First-principles data

At the r2SCAN level, Pd5AgSn2 (Pbam, #55) shows a bulk modulus of 149 GPa.

According to r2SCAN+rVV10, Cd4Te3Se (P-43m) has a bulk modulus of 45 GPa.

According to r2SCAN, Al3AsS3 (Cmc21, #36) has a bulk modulus of 49 GPa.

According to r2SCAN, RbNaLu2O4 (P63/mmc, #194) has a bulk modulus of 96 GPa.

At the r2SCAN level, Lu3O (P-3m1, #164) shows a bulk modulus of 66 GPa.

At the r2SCAN level, NiBe (Cmcm, #63) shows a bulk modulus of 190 GPa.

According to r2SCAN, MgPdTeO6 (Pnc2, #30) has a bulk modulus of 179 GPa.

At the r2SCAN level, Co3Ru (P-6m2, #187) shows a bulk modulus of 241 GPa.

According to r2SCAN+rVV10, Mg3In2Cl8 (P63/mmc, #194) has a bulk modulus of 26 GPa.

At the r2SCAN level, MgGeP2 (Pna21) shows a bulk modulus of 71 GPa.

According to r2SCAN+rVV10, RbTaNb2O8 (C2/c, #15) has a bulk modulus of 79 GPa.

At the r2SCAN+rVV10 level, La4YAu2Bi (I4/mcm, #140) shows a bulk modulus of 52 GPa.

At the r2SCAN level, Sc2Zr7O2N8 (R-3m, #166) shows a bulk modulus of 214 GPa.

According to r2SCAN, stannite Cu2CdSiTe4 (I-42m) has a bulk modulus of 54 GPa.

According to PBEsol, Ti3V2Si3 (P63/mcm) has a bulk modulus of 172 GPa.

At the r2SCAN+rVV10 level, MgHgGe2P4 (I-4) shows a bulk modulus of 76 GPa.

According to r2SCAN, CsSb2O4(PO4) (C2/m, #12) has a bulk modulus of 84 GPa.

At the r2SCAN level, Ba3Pd2 (P63/mmc, #194) shows a bulk modulus of 15 GPa.

According to r2SCAN, Pb4Ir3WO14 (R-3m, #166) has a bulk modulus of 163 GPa.

According to r2SCAN, Os3Zn2B2 (P63/mmc, #194) has a bulk modulus of 228 GPa.

According to r2SCAN, Ba2La2Cu13 (R-3m) has a bulk modulus of 29 GPa.

According to r2SCAN, Eu6Cl3F11 (Pm) has a bulk modulus of 59 GPa.

At the r2SCAN level, Nd2Ge2O7 (Fd-3m, #227) shows a bulk modulus of 202 GPa.

At the r2SCAN level, Mn5GeSi2 (Cmcm) shows a bulk modulus of 142 GPa.

According to r2SCAN+rVV10, chalcopyrite LiAlTe2 has a bulk modulus of 32 GPa.

At the r2SCAN level, Ba2SnSiAs4 (C2/c, #15) shows a bulk modulus of 43 GPa.

According to r2SCAN, MgBe2P2 (P-3m1, #164) has a bulk modulus of 94 GPa.

According to r2SCAN+U+rVV10, Sm2CoHfO6 (P21/c, #14) has a bulk modulus of 175 GPa.

At the r2SCAN level, ReSbO5 (P212121, #19) shows a bulk modulus of 10 GPa.

At the r2SCAN level, Sr4Pb4FeAl3V4O24 (P-43m, #215) shows a bulk modulus of 174 GPa.

At the r2SCAN level, GaAsSe (P3m1, #156) shows a bulk modulus of 21 GPa.

At the r2SCAN level, SrZrTiO5 (C2/c) shows a bulk modulus of 97 GPa.